Simulation summary

compound & symmetry & theory & result \\
\hline
La₂PtAuGa₄Al₈ & I4/mmm, #139 & AM05 & density of states within about 0.4 eV of the Fermi energy 0.244 states/eV per atom \\
CdSn2O2Cl2 & C2/m & DFT-HSE06 & computed band gap Eg 2.9 eV \\
In2Al2NSb3 & Pmm2 & MS1 & density of states within about 0.2 eV of the Fermi energy 0.119 states/eV per atom \\
PtTa₂O₆ & P4₂/mnm, #136 & DFT-PBEsol & mean atomic volume 12 A^3/atom \\